Formula  Symmetry  Case  Functional  Remark  Result
the aqueous equilibrium [Cr(C3H4N2)(H2O)5]³⁺ ⇌ [Cr(C3H4N2)(OH)(H2O)4]²⁺ + H⁺  -  ligand, in any protonation state: imidazole  PBE0-D3(BJ)/SMD//B3LYP-D4 with 12 explicit outer waters  the same calculation in ωB97M-V/SMD missed its lab check; the method's mean absolute error on like measurements is 2.2 log units  pKa at 25 °C 3.2
tantalum aluminum carbide Ta2AlC  P63/mmc  W diffusion via vacancies, on Al's site, paired with a vacancy of Al  r2SCAN  this method missed its lab check  activation energy of diffusion at a fixed vacancy concentration 1.51 eV
binding of C6H4O2²⁻ to [Ga(C6H4O2)(H2O)4]⁺ in water to give [Ga(C6H4O2)2(H2O)]⁻ and 3 H2O  -  ligand, in any protonation state: catecholate  ωB97M-V/SMD//B3LYP-D4 with 12 explicit outer waters  this method missed its lab check; the method's mean absolute error on like measurements is 1.8 log units  log10 of the binding constant at 25 °C 18.0; standard Gibbs energy of reaction at 25 °C -102.7 kJ/mol
amorphous 2:1:2 indium-gallium-zinc oxide  -  Ga atom (with a share of the trapped electrons; neighbours O at 1.86, 1.90, 1.91 and 1.99 Å; nearest metal In at 2.65 Å; 2.7 Å from the defect) at interstitial H (charge -1; as a hydroxyl; nearest metals Zn at 2.3 Å, In at 2.5 Å, Zn at 2.5 Å, In at 2.6 Å and Ga at 2.7 Å)  r2SCAN  such values missed their lab check; a learned potential made the glass; it may ionize in a larger cell; metals trap two of the electrons, and in HSE06 such forms are almost never as stable as charge +1; includes a lasting rearrangement of the glass  quadrupole coupling C_Q of ⁷¹Ga -8.7 MHz; field-gradient asymmetry η 0.82